Computed values

- NiRb2P2 (I4/mmm): r2SCAN maximum local moment m_max 0.25 μ_B, magnetization 0.00 T, energy advantage of parallel spin alignment over the best alternative arrangement -3 meV per magnetic atom
- IrLiO3 (C2/m): r2SCAN maximum local moment m_max 0.77 μ_B, magnetization 0.00 T, energy advantage of parallel spin alignment over the best alternative arrangement -11 meV per magnetic atom